Simulation summary

Sr2AgO4 (I4/mmm), under uniaxial strain of +1% in the [100] direction by PET-OMat-S (machine-learned potential) → energy relative to the unstrained structure 0.803 meV per atom, uniaxial stress (tension positive) 1.674 GPa